Computed values

Compound & Symmetry & System & Method & Remark & Result \\
\hline
CrNb3 & C2/m & - & PET-OMat-S (machine-learned potential) & - & bulk modulus 183 GPa \\
Sc2SrO4 & Fd-3m & mercury replacing scandium, 1-in-8 replacement & optB88-vdW & - & computed widest DOS gap near the Fermi level E_F 2.225 eV; computed highest occupied to lowest unoccupied eigenvalue gap 0.000 eV \\
CuGaInO4 & Cm & - & DFT-r2SCAN & - & ρ_calc 6.380 g/cm³; mean nearest-neighbour distance 1.965 Å; mean Cu–neighbor distance (4 nearest neighbors) 1.975 Å \\
Al4CoRu3 & P4/mmm & gallium replacing cobalt, 1-in-4 replacement & DFT (LDA) & - & density of electronic states g(E) within roughly 0.4 eV on either side of the Fermi level 0.645 states/eV per atom \\
CdNa2STe & P3m1 & (11-20) slab, 4.6 Å thick & DFT-HSE06 & - & computed lowest direct bandgap 2.815 eV \\
ZrPd2Si2 & Cmc21 & - & r²SCAN+D3(BJ)-ATM & - & density of electronic states g(E) within roughly 0.4 eV on either side of the Fermi level 0.377 states/eV per atom \\
ZrNbRuC & P-6m2 & (11-20) surface, 4.7 Å film & HSE12s & - & density of electronic states g(E) within roughly 0.2 eV on either side of the Fermi level 0.560 states/eV per atom \\
Pt3O4 & Pm-3n & - & DFT (LDA) & - & density of electronic states g(E) within roughly 0.4 eV on either side of the Fermi level 0.729 states/eV per atom \\
V2SnPtSe8 & C2/m & - & rVV10 & - & bulk modulus 44 GPa \\
Ca6Si2NF & Fm-3m & - & DFT-PBEsol & - & atomic volume 21 Å^3/atom \\
CoTi3S6 & R-3 & neutral cobalt antisite on the sulfur site, periodic cell with 30 atoms & DFT-HSE06 & - & spin polarization around the Fermi energy -61.25 %; M_tot per cell 4.086 μ_B; maximum atom-resolved spin moment 2.163 μ_B \\
CrP & I41md & (100) surface, 9.0 Å film & DFT-PBEsol & doubtful & magnetic moment 0.1 Bohr magnetons per atom \\